Calculated properties

MgCl2 (0001)/Al2TiO5 (010) / r2SCAN+rVV10 / work of separation: 0.244 J/m² / shortest distance across: 3.02 Å / interface dipole: -0.110 eV
Ni3C (01-12)/AlGaN2 (010) [wurtzite (10-10)] / r2SCAN+rVV10 (remark: this method failed a lab check: work of separation) / work of separation: 2.65 J/m²